Computed values

a-InGaZnO4 surface at a coverage of 6.9 OH/nm², band of the umbrella of CH3 bonded to Al (one mode per cell) at the reacting site after the step O-H* + O-AlMe2* → (O)2AlMe* + CH4 (earlier: AlMe3 monomer binds at O-H and loses Me as CH4), 1.2 nm² cell / r²SCAN+rVV10 (remark: not checked against measurements; one small patch, and a learned potential made the glass; noisy force constants; the product may have lower forms) / surface-normal component of the infrared intensity per cell 3.6 km/mol
α-cristobalite SiO2(101) with 4.9 single silanols per nm², band of the Si-O stretch of OH bonded to Si (mixed with the motion of the slab's own bonds; one mode per cell) at the reacting site before the step O-HfCl3* + H → O-HfCl2* + HCl (earlier: HfCl4 binds at O-H and loses Cl as HCl), 1.6 nm² cell / r²SCAN+rVV10 (remark: not checked against measurements) / surface-normal component of the infrared intensity per cell 23 km/mol
H/Si(100)-(2×1) at 1 ML coverage (one H on each dimerized Si), band of the Si-H stretch of SiH bonded to three Si (4 modes per cell) at the reacting site before the step Si-H* + Mo(NtBu)2(NMe2)2 → Si-Mo(NtBu)2(NMe2)* + HNMe2, 1.2 nm² cell / PBEsol (remark: not checked against measurements; rough, from few k-points) / infrared band strength per cell, summed over the two in-plane axes 75 km/mol
β-Si3N4(0001) covered with NH2 (6.0 nm⁻²) and NH (6.0 nm⁻²), band of the bend of CH bonded to two C and Ru (mixed with the C-C stretch of CH bonded to two C and Ru; the highest in wavenumber of 4 such; one mode per cell) at the reacting site after the step N-H* + Ru(EtCp)(dmpd) → N-Ru(EtCp)* + Hdmpd (dmpd = 2,4-dimethylpentadienyl), 1.5 nm² cell / r²SCAN+rVV10 (remark: not checked against measurements; the product may have lower forms) / surface-normal component of the infrared intensity per cell 0.1 km/mol
bare Mo(110), band of the symmetric Mo-Si stretch of SiH bonded to three Mo (one mode per cell) at the reacting site before the step SiH3* → SiH2* + H* (earlier: SiH4 dissociates at its bond to H), 1.1 nm² cell / rev-vdW-DF2 (remark: not checked against measurements) / surface-normal component of the infrared intensity per cell 2.2 km/mol
uncovered (0001) face of ruthenium, band of the bend of CH bonded to two C and Ru (the 2nd highest in wavenumber of 6 such; one mode per cell) at the reacting site after the step RuCp2 → C10H9Ru* + H* (RuCp2 dissociates at a C-H bond of a ring), 1.0 nm² cell / rev-vdW-DF2 (remark: not checked against measurements; the product may have lower forms) / surface-normal component of the infrared intensity per cell 0.0 km/mol
hydroxylated alpha-Al2O3 (0001) carrying 15.3 × 10¹⁴ bridging OH/cm², band of the symmetric Mo-Cl stretch of Cl bonded to Mo (mixed with the motion of the slab's own bonds; one mode per cell) at the reacting site before the step O-MoCl4* + H2O → O-MoCl3(OH)* + HCl (earlier: MoCl5 binds at O-H and loses Cl as HCl), 1.4 nm² cell / PBEsol (remark: not checked against measurements; less sure, as it couples to atoms that were held) / surface-normal component of the infrared intensity per cell 22 km/mol